Computed values

1. In3Ag8 (space group C2/m, no. 12), strained +1.2% in shear between [100] and [010]: r2SCAN density of electronic states g(E) within roughly 0.4 eV on either side of the Fermi level 0.267 states/eV per atom, E_strained − E_unstrained 0.464 meV atom⁻¹, tangential stress 0.629 GPa
2. sigma-phase AlTa2, +1% [100] uniaxial strain: optPBE-vdW density of electronic states g(E) within roughly 0.4 eV on either side of the Fermi level 0.646 states/eV per atom